Computed values

OFR2 gives BaMgIn3 [I-4m2] an electronic density of states near the Fermi level (within about 0.2 eV) of 0.320 states/eV per atom.
LC-ωPBE predicts that AlZnSbTe [R3m, rhombohedral] ([1-100] axis strained uniaxially by +2%) has a calculated minimum direct energy gap of 6.233 eV.
HSE06 hybrid DFT predicts that PbSi₃CGe₃ [Amm2, orthorhombic] (with the lattice vectors of SnSi₃CGe₃) (remark: without LO-TO splitting) has a highest phonon wavenumber at q = 0 (without LO–TO splitting) of 660 cm-1.
HSE06 hybrid DFT gives Sr2Cu2HfSe5 [C2/m] a calculated VBM–CBM gap of 0.89 eV.